DFT results

We ran r2SCAN+rVV10 shifted to the HSE06 gap on rhombohedral K$_3$Sc$_3$NpTe$_8$ (space group R-3m) and found that its long-wavelength index of refraction is 2.72, its ε$_∞$ is 7.41, its refractive index n (λ = 589 nm) is 3.12, its birefringence Δn at long wavelengths is 0.379, its birefringence Δn at 589 nm is 0.546 and its direct absorption edge (α = 1 μm⁻¹) is 1.74 eV. When orthorhombic magnesium orthotitanate (space group Pbam) is calculated with r2SCAN shifted to the HSE06 gap, the long-wavelength index of refraction is 1.98, the ε$_∞$ is 3.90, the refractive index n (λ = 589 nm) is 2.03, the birefringence Δn at long wavelengths is 0.122, the birefringence Δn at 589 nm is 0.139 and the Abbe no. is 28. As measured, Mg2TiO4 (cubic, Fd-3m) has a refractive index of 1.959 (at 589 nm). We ran r2SCAN shifted to the HSE06 gap on monoclinic ZnSiP (space group C2/m) and found that its long-wavelength index of refraction is 3.28, its ε$_∞$ is 10.8, its refractive index n (λ = 589 nm) is 3.70, its birefringence Δn at long wavelengths is 0.427, its birefringence Δn at 589 nm is 0.734 and its direct absorption edge (α = 1 μm⁻¹) is 1.41 eV. We ran r2SCAN shifted to the HSE06 gap on Ca3ZrSi2O9 (space group P21/c) and found that its long-wavelength index of refraction is 1.73, its ε$_∞$ is 3.01, its refractive index n (λ = 589 nm) is 1.75, its birefringence Δn at long wavelengths is 0.023, its birefringence Δn at 589 nm is 0.025 and its Abbe no. is 55. As measured, it has a refractive index of 1.652 (baghdadite, single crystal, at 589 nm, least principal value, natural, about 11% Ti on Zr site).